Calculated properties

At the ωB97X-D3(BJ) level, the homogeneous gas reaction CuCl + SiHCl → Cu(SiHCl2) (bond insertion) shows a partial charge on the product's copper atom (Hirshfeld scheme) of 0.28 e and a partial charge on the product's silicon atom (Hirshfeld scheme) of 0.10 e.